Calculated properties

[PET-OMat-S (machine-learned potential)] KEuAu2As2 (P-3m1, #164): compression modulus = 41 GPa